DFT results

1. underdense amorphous InGaZnO4 of density 5.53 g/cm³, O atom (bonded to 3 In and 1 Zn; to 3 In without the defect; 3.64 Å from the defect) at interstitial H (charge +1; as a hydroxyl; nearest metals Zn at 2.6 Å, In at 2.7 Å, In at 2.8 Å, Ga at 3.2 Å and Ga at 3.2 Å): DFT (r2SCAN) (remark: not checked against measurements; a learned potential made the glass; includes a lasting rearrangement of the glass; without the cell's charged background, about 0.2 eV higher per unit of positive charge; with the core hole its sign may differ) ΔEB(O 1s, initial state) with respect to the pristine-film O average -0.49 eV, O 1s binding energy shift without final-state effects, relative to the same atom in the absence of the defect 0.27 eV